DFT results

Formula & Symmetry & System & Method & Remark & Result \\
\hline
the gas-phase dissociative ionization e⁻ + TeH(NEtMe) → TeH + NEtMe⁺ (rearranged) + 2 e⁻ & - & - & CCSD(T)//ωB97X-D3(BJ) & not checked against measurements & 0 K thermochemical threshold energy 6.91 eV \\
4H-SiC & - & substitutional Hf impurity at the Si site (Hf$_{Si}$), 4H polytype, quasi-cubic (k) Si site, neutral, averaged over directions & r2SCAN + T-matrix and Boltzmann transport & this method missed its lab check; rough, as it's largely extrapolated to long waves & lattice part of the thermal conductivity at 300 K with 1 × 10²¹ defects per cm³ 39.3 W/(m K) \\
indium zinc oxide (amorphous, 1 In per 1 Zn) & - & O atom (neighbours Zn at 2.02 Å (which has 3 O), Zn at 2.03 Å (5 O), In at 2.06 Å (5 O), In at 2.15 Å (5 O); 2.67 Å from the defect) at an O vacancy (charge 0; the missing O was bonded to 3 In and 1 Zn; nearest metals Zn at 1.8 Å, In at 2.0 Å, In at 2.5 Å, In at 2.7 Å and Zn at 2.8 Å) & LAK on r2SCAN geometries & such values missed their lab check; a learned potential made the glass & ¹⁷O quadrupolar coupling constant C_Q -2.46 MHz; electric-field-gradient (EFG) asymmetry η 0.80 \\
Ga in place of one Al atom 2.8 Å below the Al-terminated RuAl(100) surface & - & - & r2SCAN+rVV10 on rescaled rev-vdW-DF2 geometries & the same calculation in rev-vdW-DF2 missed its lab check on pure metals & ΔE$_{sub}$ (Ga from GaH$_{3}$(g) − 3/2 H$_{2}$(g), Al to Al(s)) -0.83 eV; E$_{seg}$ (vs. equivalent site 5.8 Å deep, negative when this site is preferred) -0.01 eV \\
C$_{2}$H$_{5}$* → C$_{2}$H$_{4}$* + H* on the Si-terminated C54-TiSi$_{2}$(111) surface & - & - & RPBE//rev-vdW-DF2 & - & forward barrier E$_{a}$,fwd, referenced to the adsorbed reactant 1.46 eV \\
LaNi$_{2}$Sn$_{2}$ & P4/nmm & r2SCAN structure & r2SCAN + Boltzmann transport with a constant relaxation time & this method missed its lab check on Hall coefficients for a constant mean free path & low-field ordinary Hall constant at 295 K for a field applied along the a direction (positive if hole-like) 2.88 ×10⁻¹⁰ m³/C; low-field ordinary Hall coefficient R$_{H}$ at 295 K for B ∥ c -1.17 ×10⁻¹⁰ m³/C; ordinary ⟨R$_{H}$⟩ (295 K, B → 0, orientation average) 1.53 ×10⁻¹⁰ m³/C \\
Hf$_{0.5}$Zr$_{0.5}$O$_{2}$ in the polar orthorhombic Pca2_1 structure with Al replacing 6.25% and Y replacing 6.25% of the cations, charge-balanced by vacancies on 3.12% of the O sites & - & stress-free, one quasi-random Hf14Zr14Al2Y2O62 cell & r2SCAN+rVV10 & - & average effective coordination number of Al 5.1; average bond distance of Al to its bonded neighbors 1.913 Å; average effective coordination number of Hf 6.5; average bond distance of Hf to its bonded neighbors 2.123 Å; average effective coordination number of Zr 6.4; average bond distance of Zr to its bonded neighbors 2.132 Å \\
Si$_{4}$O$_{5}$N$_{2}$ in non-crystalline form & - & one HF molecule, at one cell's lowest site, centred 2.6 Å from the nearest atom of the undisturbed glass, closest contact H to N 1.62 Å & rev-vdW-DF2 on r2SCAN+rVV10 geometries & not checked against measurements; a learned potential made the glass; for the intact gas, which may also react with the glass & E$_{sol}$ (vs. free gas, < 0 if bound) -0.46 eV \\
amorphous multicomponent oxide with In, Ga and Zn cations in a mole ratio of 5:1:3 & - & O atom (bonded to 1 In, 1 Ga and 2 Zn; 2.78 Å from the defect) at an O vacancy (charge 0; the missing O was bonded to 2 In, 1 Ga and 1 Zn; nearest metals Ga at 1.7 Å, Zn at 1.7 Å, In at 2.5 Å, In at 3.0 Å and Ga at 3.5 Å) & r2SCAN meta-GGA & such values missed their lab check; a learned potential made the glass & ¹⁷O quadrupolar coupling constant C_Q -2.84 MHz; electric-field-gradient (EFG) asymmetry η 0.42 \\
polar orthorhombic (Pca21) HfO$_{2}$ with Mg on 9.38% of the cation sites and compensating vacancies on 4.69% of the O sites & - & stress-free, one quasi-random Hf29Mg3O61 cell, single domain, axis 1 the long one and 3 along the polarization as counted from fluorite & DFT (PBEsol) & not checked against measurements & e$_{31}$ -0.05 C/m²; e$_{32}$ -0.93 C/m²; e$_{15}$ 0.20 C/m²; e$_{24}$ 0.90 C/m² \\
electron-impact ion-pair formation from gas-phase SbOF$_{2}$ giving SbF$_{2}$⁺ and O⁻ & - & - & ωB97M-V//ωB97X-D3(BJ) & not checked against measurements & 0 K thermochemical threshold energy 10.35 eV \\
[CrO$_{2}$F$_{3}$]⁻(aq) & - & trigonal bipyramidal, singlet & ωB97M-V/SMD//B3LYP-D4 with 12 explicit outer waters & - & net intrinsic atomic orbital charge of the outer-sphere water molecules -0.13 e \\
O(2×2)/Ru(0001) surface with hcp-site O at 1/4 ML coverage & - & surface Ru atom (bonded to O and 9 Ru, and to Cl of the adsorbate; 1.1 Å below the adsorbate-free surface's top heavy atom; one of 5 alike) beside reacted Cl2 (split into 2 × Cl (on Ru)), coverage 0.99 per nm² & PBEsol ΔSCF on r2SCAN+rVV10 geometries & other products may be lower & Fermi-referenced Ru 3d5/2 XPS binding energy calibrated to a single measured peak 280.22 eV; Ru 3d5/2 chemical shift referenced to the substrate's own Ru 3d5/2 line 0.22 eV \\
Pd adatom on a free-standing 1H-MoS$_{2}$ monolayer with a single top-side S vacancy, biaxially stretched by 4% & - & - & RPBE on r2SCAN+rVV10 geometries & the same calculation in r2SCAN+rVV10 missed its lab check & binding energy at the most stable site, relative to the free atom (positive = bound) 3.53 eV; E$_{TS}$ − E$_{free}$ atom for penetration through the sheet 0.55 eV; most favorable site energy, adatom on the perfect sheet as reference -1.76 eV; saddle-point energy for permeation through the sheet, relative to an adatom on the pristine sheet 2.31 eV \\
β-ZrF$_{4}$(100) with one added ZrF$_{4}$ unit & - & reaction Zr(hfac)3* + F* + Hhfac(g) → Zr(hfac)4* + HF(g) at the added Zr atom (originally bonded to 6 F), 1.54 nm² cell & ωB97M-V//r2SCAN+rVV10 & not checked against measurements; a state may be metastable; crowded by its periodic images & ΔE$_{uptake}$ of the ligand 0.42 eV \\
free-standing (100)-oriented anatase TiO$_{2}$ film (I41/amd, 4 cation layers thick) & - & bare & HSE06 on r2SCAN+rVV10 geometries & not checked against measurements; the k-mesh can miss a band edge & E$_{vac}$ − E$_{VBM}$ averaged over both surfaces 8.21 eV; electron affinity averaged over both surfaces 4.25 eV; theoretical E$_{g}$ (counting any surface states) 3.95 eV \\
chromium adatom on free-standing monolayer hexagonal BN & - & - & r2SCAN+rVV10 & not checked against measurements & E$_{form}$ (neutral, bcc Cr reference) 3.49 eV \\
wurtzite-type AlN with magnesium substituted on 16.7% and hafnium on 16.7% of the cation sites & - & (0001) film at -1% biaxial strain, one quasi-random Al32Mg8Hf8N48 cell & r2SCAN+rVV10 & - & crystal density 4.837 g cm⁻³; effective IR-active phonon frequency for E ⊥ c 620 1/cm; effective polar optical phonon frequency parallel to the c axis 522 1/cm \\
gas-phase H$_{2}$ oxidative addition at (acac)Ir(COD) forming (acac)IrH$_{2}$(COD) & - & acac: acetylacetonate, cod: 1,5-cyclooctadiene & r2SCAN-D4//ωB97X-D3(BJ) & the same calculation in ωB97M-V missed its lab check on transition metals' reaction enthalpies & 298 K reaction enthalpy -6.2 kJ/mol \\
stack of two identically oriented MoSe$_{2}$ monolayers gliding from the AbA BcB to the AbA CaC arrangement & - & at +1% biaxial strain, sites lettered from the bottom, anions in capitals & optB86b-vdW & the same calculation in r2SCAN+rVV10 missed its lab check; sensitive to the choice of valence shells & shear soliton width (Frenkel-Kontorova model) 3.62 nm \\
bare Cu(111) & - & reaction CH3S* + H2O → MeSH + OH* at a full inhibitor layer of methanethiol (bound by MeSH → CH3S* + ½ H2; 6.1 per nm²), 1.48 nm² cell & r2SCAN+rVV10 & this method missed its lab check on layers' densities and losses; a higher saddle may lie on the way; a lower path may exist & E$_{a}$ from the adsorbed state 0.93 eV; energy of the transition state with respect to the separated reactants 0.62 eV \\
the reaction MoO2Br2* → MoOBr2* + O* on Mo/N-terminated β-Mo2N(001) & - & - & r2SCAN+rVV10//rev-vdW-DF2 & the same calculation in rev-vdW-DF2 missed its lab check; it probably has a faster way to split; further bonds break past the saddle & forward barrier E$_{a}$,fwd, referenced to the adsorbed reactant 1.64 eV; apparent activation energy relative to the gas-phase reactant -4.49 eV \\
reorganized amorphous HfO$_{2}$ surface with F after removal of 3.3 O/nm² and addition of 2 F in place of each & - & reaction O(surface) + 2 HF(g) → 2 F(surface) + H2O(g), 1.20 nm² cell & rev-vdW-DF2//r2SCAN+rVV10 & not checked against measurements; a rebuilt layer, which a real surface needn't reach; one patch of a glass that a learned potential made; the slab may be too thin & average reaction energy from zero to this coverage -1.46 eV; incremental reaction energy, averaged from 2.5 per nm² up to this coverage -1.40 eV \\
bare cubic TaN(100), distorted & - & surface Ta atom (bonded to 5 N, and to F of the adsorbate; 0.7 Å below the adsorbate-free surface's top heavy atom; one of 4 alike) beside reacted octafluorocyclobutane (split into C4F6 (on Ta) and 2 × F (on Ta)), coverage 0.65 per nm² & r2SCAN+rVV10 & the thin slab distorts; the surface is metastable, as it has a lower form; other products may be lower & Ta-N bond length (min) 2.12 Å; longest Ta–N bond length 2.30 Å; r(Ta_surf–F_ads) 2.43 Å \\
ferroelectric SrBi$_{2}$Ta$_{2}$O$_{9}$ & - & substitutional In impurity at the Sr site (In$_{Sr}$) & r2SCAN meta-GGA & - & nearest-neighbour distance d$_{NN}$ of In (neighbour: O), charge +1 2.20 Å; In displacement from the ideal lattice site, charge state +1 0.22 Å; nearest-neighbour distance d$_{NN}$ of In (neighbour: O), charge 0 2.45 Å; In displacement from the ideal lattice site, charge state 0 0.16 Å \\
clean (100) surface of TiN & - & reaction SiH3(NSi2H6) → SiH2(NSi2H6)* + H*, 1.16 nm² cell, gas at 10 Pa & transition-state theory on optB88-vdW//r2SCAN+rVV10 & r2SCAN+rVV10 missed its lab check on sticking probabilities; assumes that the H is carried off; with estimated vibrations & log10 of the site-normalized net reaction rate in s⁻¹ at 150 °C, with competing channels neglected 2.5; log10 of the site-normalized net reaction rate in s⁻¹ at 250 °C, with competing channels neglected 3.0; log10 of the site-normalized net reaction rate in s⁻¹ at 350 °C, with competing channels neglected 2.1; log10 of the site-normalized net reaction rate in s⁻¹ at 450 °C, with competing channels neglected 1.5 \\
amorphous multicomponent oxide with In, Ga and Zn cations in a mole ratio of 5:1:6 & - & Zn atom (bonded to 4 O; 3.05 Å from the defect) at an O vacancy (charge +2; the missing O was bonded to 2 In and 1 Zn; nearest metals Zn at 2.1 Å, In at 2.4 Å, In at 2.4 Å, Zn at 3.0 Å and In at 3.3 Å) & HSE06 on r2SCAN geometries & such values missed their lab check; a learned potential made the glass; includes a lasting rearrangement of the glass & C_Q (e²qQ/h) of ⁶⁷Zn 8.1 MHz \\
ZrTi2O & Cmmm & r2SCAN structure, axes c < a < b & PBEsol + Boltzmann transport with a constant mean free path & not checked against measurements & Δρ$_{⊥}$/ρ$_{0}$ (orbital, averaged over three axes, Bλ = 100 T·nm) 1.7 %; Δρ$_{⊥}$/ρ$_{0}$ (orbital, averaged over three axes, Bλ = 1000 T·nm) 38 %; orbital magnetoresistance with field parallel to current (average of three axes, B times mean free path = 100 T nm) 0.81 %; orbital magnetoresistance with field parallel to current (average of three axes, B times mean free path = 1000 T nm) 16 % \\
amorphous multicomponent oxide with In, Ga and Zn cations in a mole ratio of 3:1:2 & - & Ga atom (neighbours O at 1.78, 1.86 and 1.88 Å; nearest metal Zn at 2.68 Å; 1.92 Å from the defect) with the most spin in its sphere at an O vacancy (charge +1; the missing O was bonded to 1 In, 1 Ga and 2 Zn; nearest metals Ga at 1.9 Å, Zn at 2.0 Å, Zn at 2.4 Å, In at 2.6 Å and In at 3.4 Å) & HSE06 on r2SCAN geometries & a learned potential made the glass; this form is never the stable one in HSE06 & s-orbital spin population in the atom's PAW sphere 0.051 electrons; p spin population ρ$_{p}$ inside the atom's PAW sphere 0.079 electrons; n$_{d}$↑ − n$_{d}$↓ in the atom's PAW sphere 0.022 electrons \\
anatase TiO$_{2}$ supercell of 8 formula units with 1 Nd and 1 Ta substituting for Ti & - & lowest arrangement found, stress-free & DFT-LDA & the same calculation in r2SCAN+rVV10 missed its lab check; functionals give different forms of the rutile cell; these methods wrongly put other TiO2 phases below rutile & energy with the rutile phase taken as zero -80.5 meV per formula unit \\
interstitial O at the Σ3 (112)[1-10] symmetric tilt grain boundary in CsCl-type IrAl & - & one solute atom per 0.88 nm² & RPBE & not checked against measurements & solute-induced change in the work of separation per solute atom in the Rice-Wang model, lowest-energy site on either fracture surface (negative = embrittling) -1.94 eV \\
gas-phase dissociative ionization e⁻ + PtMe3(OH) → PtMe3 + OH⁺ + 2 e⁻ & - & - & r2SCAN-D4//ωB97X-D3(BJ) & not checked against measurements & 0 K thermochemical threshold energy 16.06 eV \\